## TiCl4 adsorbed on Al-terminated Al3Ti(110) precovered with 17.9 Ti per nm², 1.4 nm² cell
rev-vdW-DF2 results
remark: the surface itself rearranges; the program warned about an electronic state; it may split as it lands
ΔΦ_ads: 0.45 eV
highest-frequency harmonic mode of the adsorbate: 257 cm-1

## CH3CC adsorbed on Al/Rh-terminated RhAl(110) precovered with 15.8 Al per nm², 1.01 nm² cell
rev-vdW-DF2 results
remark: the surface itself rearranges
ΔΦ_ads: -0.12 eV
highest-frequency harmonic mode of the adsorbate: 2987 cm-1